First-principles data

Task: estimate the r2SCAN result for ordered Mg₀.₅Hg₀.₅S (I4̄2d).
Answer: largest Pockels coefficient 9.20 pm/V, largest n3r 118 pm/V and largest n3r over the permittivity along the field 8.89 pm/V

Q: What does r2SCAN give for huntite-type DyAl₃(BO₃)₄?
A: The largest Pockels coefficient is 1.40 pm/V, the largest n3r is 7.92 pm/V and the largest n3r over the permittivity along the field is 0.82 pm/V.

Q: What does r2SCAN give for Na2ZnSi3O8 (P21)?
A: The largest Pockels coefficient is 0.45 pm/V, the largest n3r is 1.70 pm/V and the largest n3r over the permittivity along the field is 0.25 pm/V.

Q: What does r2SCAN and r2SCAN+rVV10 give for SrSe₃ (P4̄2₁m)?
A: The largest Pockels coefficient is 1.69 pm/V, the largest n3r is 38.6 pm/V and the largest n3r over the permittivity along the field is 2.67 pm/V.